Simulation summary

## plasma-free ALD of Ru metal on Ru(10-15) with bis(cyclopentadienyl)ruthenium(II) and N2H4, doses: 10 Pa for 2 s then 100 Pa for 10 s, with 5 s purges
a mean-field microkinetic model on r2SCAN+rVV10//rev-vdW-DF2 (worse than guessing on published processes) results
remark: this model missed its lab check; every site acts as a step edge in the model; the precursor already loosens a ligand as it lands; the model has no sink for the precursor's carbon, so any that stays limits growth; no growth of Ru, with solid C favoured; that may be false, as this functional puts deposition too far uphill
net Ru growth per cycle (100 °C): 0.00 atoms/nm²
net Ru growth per cycle (200 °C): 0.00 atoms/nm²
net Ru growth per cycle (300 °C): 0.0091 atoms/nm²
net Ru growth per cycle (400 °C): 0.15 atoms/nm²